DFT results

SrTa4O11 (P6322), Sc substituting for Ta (site 1 of 2), 1 in 8; r2SCAN+rVV10; energy of substitution 4.61 eV
monoclinic Sc3Ni7P4 (C2/m), Cu dopant on a Ni site (site 2 of 4), 1 in 14; DFT (r2SCAN); energy of substitution 0.51 eV